Simulation summary

We ran DFT-r2SCAN on NiPtAs4 (P21/c) and found that its average distance between Pt and its 6 nearest neighbours is 2.498 Å and its average distance between Ni and its 6 nearest neighbours is 2.410 Å. We ran DFT-r2SCAN on orthorhombic Ru2PdPtO8 (Immm) and found that its average distance between Pt and its 6 nearest neighbours is 1.994 Å.